Simulation summary

Formula; Symmetry; System; Functional; Remark; ⁹¹Zr anisotropic hyperfine coupling constant b (A∥ = a + 2b) [MHz]
monoclinic O₂Zr; No. 14; complex formed by La substituting for Zr and an O monovacancy (LaZr–VO), charge +2, spin 1/2, on the O site with 3 Zr at a mean 2.09 Å, about C1 symmetry, nucleus: Zr with 7 O at 2.04 to 2.62 Å, 2.62 Å from the atom with the most spin; DD-PBE0 on HSE06 geometries; the isotropic part lacks core polarization; -0.32